DFT (r2SCAN) gives Mo16Ru19Ir18Zn27 (space group P-4m2, #115) (remark: the magnetic order is undecided) a highest magnetic moment on any atom of 0.35 μ_B, a magnetic polarization J of 0.01 T, a magnitude of the spin polarization at the Fermi level of 1 % and an energy of the lowest non-ferromagnetic order relative to the ferromagnetic state of 0.0 meV per magnetic atom.
DFT (r2SCAN) predicts that Li2Ni23O24 (space group P2/m, #10) has a highest magnetic moment on any atom of 1.59 μ_B, a magnetic polarization J of 0.05 T and an energy of the lowest non-ferromagnetic order relative to the ferromagnetic state of -158 meV per magnetic atom.